Calculated properties

CmOI (space group P4/nmm) by r2SCAN+rVV10 -> cell volume per atom 24.6 Å³ per atom
FePtSi$_{2}$ (space group Pmn2$_{1}$) by PBEsol -> crystal density 9.74 g cm⁻³, DOS at E$_{F}$ 0.26 per eV per atom
TaSn (space group P-3m1) by r2SCAN -> cell volume per atom 26.6 Å³ per atom
Pt$_{2}$CuIn (space group I4/mmm) by r2SCAN -> formation energy -0.44 eV/atom
Ag$_{2}$ZnIn (space group Pmmn) by a learned potential, at 300 K with vibrations, on a structure that the potential relaxed and DFT didn't -> vibrationally corrected equilibrium volume at 300 K (machine learning interatomic potential) 17.75 Å³ per atom
Ti$_{4}$Cr$_{2}$InSn (space group P-4m2) by r2SCAN -> magnetic moment per atom 0.11 μB per atom
ZnGaPS (space group R3m) by r2SCAN -> modulus of elasticity in shear 47 GPa, E 118 GPa
La$_{2}$PrScSe$_{6}$ (space group Pnnm), spin-paired calculation by r2SCAN -> crystal density 5.87 g cm⁻³